Calculated properties

Within HSE06 hybrid DFT, Br2 Cl1 Cs1 Mn1 (P4/mmm) is found to have a theoretical min. direct gap of 4.50 eV. Within HSE06 hybrid DFT, Ca5Sb2As2 (Cmce) is found to have a theoretical min. direct gap of 1.09 eV, a theoretical band gap with SOC of 0.74 eV and a theoretical Eg^dir (with SOC) of 1.07 eV. Within HSE06 hybrid DFT, Ba3SmRu2O9 (barium samarium ruthenium oxide) (P63/mmc) (remark: 4f levels left out) is found to have a theoretical min. direct gap of 1.60 eV. Rb4CoO4 (rubidium cobalt oxide) (P-1) was studied in HSE06 hybrid DFT, where its theoretical min. direct gap equals 3.30 eV. Within HSE06 hybrid DFT, LiIn3F6 (lithium indium fluoride) (Fm-3m) is found to have a theoretical min. direct gap of 3.67 eV and a theoretical band gap with SOC of 3.66 eV. avogadrite (KBF4) (Pnma) was studied in HSE06 hybrid DFT, where its theoretical min. direct gap equals 10.67 eV and its theoretical band gap with SOC equals 10.62 eV. Ba6Cu3N5 (P42mc) was studied in HSE06 hybrid DFT, where its theoretical min. direct gap equals 1.53 eV and its theoretical band gap with SOC equals 1.29 eV. V3(PO4)2 (P21/c) was studied in HSE06 hybrid DFT, where its theoretical min. direct gap equals 3.85 eV. Sb2O5 (antimony(V) oxide) (Cmcm) was studied in HSE06 hybrid DFT, where its theoretical min. direct gap equals 2.13 eV, its theoretical band gap with SOC equals 2.07 eV and its theoretical Eg^dir (with SOC) equals 2.14 eV. In experiments on Sb2O5 (phase not stated), the band gap is 3.0 eV (anodic passive film on the metal). Within HSE06 hybrid DFT, BaGa2Te4 (barium gallium telluride) (I422) is found to have a theoretical min. direct gap of 1.54 eV, a theoretical band gap with SOC of 0.89 eV and a theoretical Eg^dir (with SOC) of 1.52 eV. C32H36FeN4 (P-1) was studied in HSE06 hybrid DFT, where its theoretical min. direct gap equals 1.49 eV. Within HSE06 hybrid DFT, intermetallic NbMnIrAl (F-43m) is found to have a theoretical min. direct gap of 0.93 eV, a theoretical band gap with SOC of 0.67 eV and a theoretical Eg^dir (with SOC) of 0.90 eV.